First-principles data

## WCl5 adsorbed on the (0001) face of β-Si3N4 carrying 6.0 × 10¹⁴ cm⁻² OH and 6.0 × 10¹⁴ cm⁻² NH, associative (non-dissociative) adsorption at 0.67 nm⁻²
rev-vdW-DF2//r²SCAN+rVV10 results
remark: not checked against measurements; the surface is metastable, as it has a lower form; a bond of the surface opens
adsorption energy (negative if bound): -1.41 eV

## AlMe3 adsorbed on α-cristobalite SiO2(101) with 4.9 OCH3 per nm², coverage 0.61 per nm², intact
RPA+rSE@PBEsol//r²SCAN+rVV10 results
remark: not checked against measurements; counts from the monomer, though the vapour can be largely dimers; at best metastable, as a reacted form is lower in r2SCAN+rVV10
adsorption energy (negative if bound): -1.03 eV

## WOCl4 adsorbate on a fluorinated α-Al2O3(0001) slab, 15.3 bridging F atoms/nm², associative (non-dissociative) adsorption at 0.73 nm⁻²
HSE06-D3//r²SCAN+rVV10 results
remark: not checked against measurements
adsorption energy (negative if bound): -0.68 eV

## HI on OH/H-terminated Si(100)-(2×1), one of each per dimer, with the OH groups all on one side of the dimer row, associative (non-dissociative) adsorption at 0.85 nm⁻²
RPBE-D3//r²SCAN+rVV10 results
remark: not checked against measurements; at best metastable, as a reacted form is lower in r2SCAN+rVV10
adsorption energy (negative if bound): -0.28 eV

## atomic Zn adsorbed on Ir(111) precovered with 15.5 Zn per nm², 1.03 nm² cell
rev-vdW-DF2 results
remark: this method missed its lab check on clean surfaces
adsorption energy E_ads (negative = bound): -0.41 eV
ΔE_ads relative to the clean surface (positive = weaker adsorption): 1.33 eV

## Al(CH3)I2 adsorbed on Al-terminated θ-CuAl2(001)
RPBE//rev-vdW-DF2 results
remark: the same calculation in rev-vdW-DF2 missed its lab check
adsorption energy E_ads (negative = bound): -1.12 eV
E_f (vs. Al(s), CH4(g), HI(g), H2(g)): -2.35 eV

## HF/monoclinic WO3(001) adsorption system, bare surface, associative (non-dissociative) adsorption at 0.92 nm⁻²
r²SCAN+rVV10 results
remark: not checked against measurements
adsorption energy (negative if bound): -0.85 eV

## HNEtMe adsorbed on bare monoclinic HfO2(-111), associative (non-dissociative) adsorption at 0.76 nm⁻²
HSE06-D3//r²SCAN+rVV10 results
adsorption energy (negative if bound): -1.69 eV

## CH2CHCHCH2 adsorbed on the Rh(111) surface
RPBE//rev-vdW-DF2 results
remark: the same calculation in rev-vdW-DF2 missed its lab check
adsorption energy E_ads (negative = bound): -0.99 eV
formation energy referenced to gas-phase CH4 and H2: 4.08 eV

## GeH4/Si0.5Ge0.5(100) adsorption system, clean p(2×2) substrate with buckled dimers, associative (non-dissociative) adsorption at 0.82 nm⁻²
ωB97M-V//r²SCAN+rVV10 results
remark: the same calculation in r2SCAN+rVV10 missed its lab check; one random arrangement of the alloy
adsorption energy (negative if bound): -0.56 eV

## AlCl adsorbed on Mo(111)
optB88-vdW//rev-vdW-DF2 results
remark: the same calculation in rev-vdW-DF2 missed its lab check; some starts fell apart, so it may be short-lived
adsorption energy E_ads (negative = bound): -3.40 eV
ΔEf (vs. Al(s), HCl(g), H2(g)): -3.20 eV

## CH3CH2CH3 adsorbed on the Ru(10-15) surface
RPBE//rev-vdW-DF2 results
remark: the same calculation in rev-vdW-DF2 missed its lab check
adsorption energy E_ads (negative = bound): 0.15 eV
formation energy referenced to gas-phase CH4 and H2: 1.75 eV

## hexafluoroacetylacetone (enol) adsorbed on fluorinated wurtzite ZnO(10-10), with 11.9 F per nm², associative (non-dissociative) adsorption at 0.75 nm⁻²
RPBE-D3//r²SCAN+rVV10 results
remark: not checked against measurements; the surface is metastable, as it has a lower form; at best metastable, as a reacted form is lower in r2SCAN+rVV10; a bond of the surface opens
adsorption energy (negative if bound): -0.59 eV

## GaMe3 adsorbed on bare rutile TiO2(110), coverage 0.87 per nm², intact
RPBE-D3//r²SCAN+rVV10 results
remark: not checked against measurements; depends on the slab's thickness; at best metastable, as a reacted form is lower in r2SCAN+rVV10
adsorption energy (negative if bound): -0.66 eV

## (CH3)2AlCl adsorbed on unterminated Cu2O(111), associative (non-dissociative) adsorption at 0.81 nm⁻²
r²SCAN+rVV10 results
remark: not checked against measurements; counts from the monomer, though the vapour can be largely dimers; the surface is metastable, as it has a lower form; at best metastable, as a reacted form is lower in r2SCAN+rVV10
adsorption energy (negative if bound): -2.81 eV

## ZrCl4 adsorbed on bare Ti-terminated TiN(111), associative (non-dissociative) adsorption at 1.08 nm⁻²
vdW-DF2 results
remark: the same calculation in r2SCAN+rVV10 missed its lab check; partly dissociated, with a bond stretched by over 18%; at best metastable, as a reacted form is lower in r2SCAN+rVV10
adsorption energy (negative if bound): -3.82 eV

## SiH3(NiPr2) adsorbed on bare Co(0001), coverage 1.19 per nm², intact
vdW-DF2 results
remark: the same calculation in r2SCAN+rVV10 missed its lab check; at best metastable, as a reacted form is lower in r2SCAN+rVV10
adsorption energy (negative if bound): -0.55 eV

## adsorbed CO on bare Ti(0001), associative (non-dissociative) adsorption at 0.84 nm⁻²
rev-vdW-DF2 results
remark: the same calculation in r2SCAN+rVV10 missed its lab check; the program warned about an electronic state
adsorption energy (negative if bound): -3.54 eV